First-principles data

With ωB97M-V/SMD//B3LYP-D4, we obtain for the second transition state in the aqueous cleavage of the Si-H bond of Si(GeH3)(OH)2-H (a cluster model of SiGe) by HF2⁻ (3 further explicit waters, etchant at 1 mol/L, associative path; at this point: Si-H breaks and H transfer) a Wiberg index of the scissile Si–H bond to the leaving group of 0.34, a partial charge on the central Si from IAO population analysis of 1.50 e and an intrinsic atomic orbital (IAO) charge of the departing hydrogen of -0.33 e. Calculations on the aqueous Si-N bond-breaking etch reaction between two HF molecules and the Si(NH2)3-NH2 cluster model of SiN_x (microsolvated by 3 additional H2O, c(preassociated etchant) = 1 mol/L, associative path) with ωB97M-V/C-PCM//B3LYP-D4 (remark: this method missed its lab check) yield a product-complex free energy at 25 °C, referenced to the free reactants of -114.3 kJ mol⁻¹. Calculations on a V(In) center in GaInO4Zn [P2/m, no. 10] (ordered cation arrangement, at the In site with 6 O nearest neighbours, mean distance 2.19 Å, net magnetization 1 μB in charge state -2 and 0 μB in charge state -3) with HISS (remark: such values missed their lab check) yield a Franck–Condon relaxation energy in charge state -2 after a vertical transition from charge state -3 of 1.27 eV, a mean number of phonons emitted (Huang–Rhys factor) on relaxing in charge state -2 from the charge -3 geometry of 40, an effective mode energy in charge state -2, one-dimensional -2/-3 configuration coordinate of 28 meV, a Franck–Condon relaxation energy in charge state -3 after a vertical transition from charge state -2 of 1.38 eV, a mean number of phonons emitted (Huang–Rhys factor) on relaxing in charge state -3 from the charge -2 geometry of 38 and an effective mode energy in charge state -3, one-dimensional -2/-3 configuration coordinate of 33 meV. Calculations on the transition state of the gas-phase oxidative addition RhCp + CH3OH → RhH(CH3O)Cp (singlet-state reaction) with ωB97X-D3(BJ) yield a magnitude of ν_imag of 1294 cm-1, a r(Rh–C) for the extra bond linking the two reactants of 2.31 Å, a Mayer bond order for the additional inter-reactant Rh-C bond of 0.24, a r(Rh–H) for the extra bond linking the two reactants of 1.86 Å, a Mayer bond order for the additional inter-reactant Rh-H bond of 0.23 and a Hirshfeld group charge Q of the atoms originating from the first reactant of 0.09 e. Calculations on Ir on Ni's site in NiAl [Pm-3m] with r2SCAN meta-GGA yield a ΔV_rel, 216-site supercell of 4.6 Å3, a nearest defect atom–Al distance of 2.53 Å and a Bader charge on the Ir point-defect atom of -3.52 e. With optB86b-vdW on r2SCAN geometries, we obtain for dissolved Co in Ta2C [P-3m1] (rich limits set by the pure elements or spontaneous vacancies, ignoring other compounds) (remark: the same calculation in r2SCAN missed its lab check) a Q (V_Ta mechanism, equilibrium, Ta-rich, from the most stable site) of 7.69 eV and an equilibrium activation energy for diffusion by the Ta vacancy mechanism, relative to its most stable site (C-rich limit) of 6.70 eV. With HISS, we obtain for Ca on Zr's site in monoclinic ZrO2 [P21/c] (net spin 1 μB at charge -1 and 0 μB at charge -2) (remark: one charge is never the lowest (negative U); the host also self-traps holes; such values missed their lab check) a vertical excitation energy from the VBM to the defect level, initial charge state -1 of 2.95 eV. With r2SCAN+rVV10, we obtain for monoclinic (P21/c) HfO2 with Sr on 3.12% of the cation sites and compensating vacancies on 1.56% of the O sites (clamped to the polar phase's (001) plane at +1% biaxial strain, in its own lowest orientation, one quasi-random Hf31SrO63 cell) a monoclinic angle β of 98.9 deg, a cell volume divided by the number of cation sites of 34.64 Å3 and a mean in-plane stress (tensile positive) of 3.3 GPa. Calculations on gaseous PH2(NH2)⁺ (doublet, cation of: aminophosphine) with ωB97X-D3(BJ) yield a central atom–ligand distance d(P–H) of 1.405 Å, a P–N separation of 1.632 Å, a H–P–H angle of 109 deg and an angle between the P–H and P–N bonds of 107 deg. Calculations on the reaction FC6H4NH2 → C6H5FN* + H* (by N-H scission) on bare W(110) slab (slab cell with a surface area of 1.13 nm²) with r2SCAN+rVV10 (remark: not checked against measurements) yield a reaction energy before product desorption, relative to the separated reactants of -3.78 eV. Calculations on the aqueous reaction between the OH⁻ anion and Si(OH)3-CH2SiH3 (a cluster analogue of SiC or SiCO) that breaks the Si–C linkage (6 additional explicit water molecules, 1 M etchant, associative mechanism) with ωB97M-V/SMD//B3LYP-D4 (remark: this method missed its lab check; the change with temperature is unreliable; B3LYP-D4 and ωB97M-V disagree, so the saddle may be misplaced) yield an activation free energy at 80 °C (largest rise from the reactants or any earlier minimum) of 111.5 kJ mol⁻¹ and a log10(k_Eyring/s⁻¹) per bond at 80 °C with 1 mol/L etchant of -3.6. With r2SCAN + one-dimensional multiphonon theory with HSE06 coupling, we obtain for the (H(i)–F(i)) defect complex in low quartz (O2Si) (spin magnetic moments of 1 and 0 μB in charge states -1 and -2, respectively) (remark: one charge is never the lowest (negative U); the pair isn't bound at some charges; the repulsion is overstated; such values missed their lab check badly, and real capture can be far faster) a direct non-radiative multiphonon capture cross-section for electrons at 300 K, defect initially in charge state -1 of 3.6e-18 cm². With HSE06 at r2SCAN's lattice, we obtain for the (Si(Ga)–Fe(Ga)) defect complex in wurtzite GaN (charge +1, C1 symmetry, local vibrational mode: the highest of 7, mainly a stretch of N-Si) (remark: may lie within the host's longitudinal optical band) a harm. freq. of 788 cm-1. Calculations on an In atom (bonded to 5 O; 2.85 Å from the defect) at interstitial H (charge +1; as a hydroxyl; nearest metals Zn at 2.4 Å, Zn at 2.5 Å, Zn at 2.6 Å, In at 2.7 Å and Zn at 2.8 Å) in a-In-Zn-O (cation ratio In:Zn = 1:3) with r2SCAN meta-GGA (remark: not checked against measurements; a learned potential made the glass; includes a lasting rearrangement of the glass; without the cell's charged background, about 0.2 eV higher per unit of positive charge; with the core hole its sign may differ) yield an In 1s XPS binding energy shift (initial-state approximation) referenced to the mean of all In sites in the defect-free film of 0.01 eV and a change in the atom's initial-state In 1s binding energy on introducing the defect of -0.10 eV. With HSE06 hybrid DFT, we obtain for a Mn(Si) center in diamond cubic Si [Fd-3m, no. 227] (charge -2, spin 5/2, about Td symmetry, nucleus: Mn with 4 Si at 2.43 to 2.44 Å, part of the defect and with the most spin) a net unpaired spin inside the atomic Voronoi polyhedron of 4.573 electrons, a l = 0 projected spin population in the atom's PAW sphere of 0.039 electrons, a net p-electron spin within the atom's projector augmented-wave sphere of 0.092 electrons and an atomic d spin population ρ_d (PAW sphere) of 4.055 electrons. With a collision-limit estimate on ωB97M-V//PBE0-D3(BJ), we obtain for the gas-phase reaction Ta(GeH3)Cl4 → TaCl4 + GeH3 (remark: not checked against measurements) a log10 of the upper-bound first-order rate constant (s⁻¹) in the high-pressure limit at 200 °C of 0.0, a log10 of the upper-bound first-order rate constant (s⁻¹) in the high-pressure limit at 300 °C of 3.0 and a log10 of the upper-bound first-order rate constant (s⁻¹) in the high-pressure limit at 400 °C of 5.1.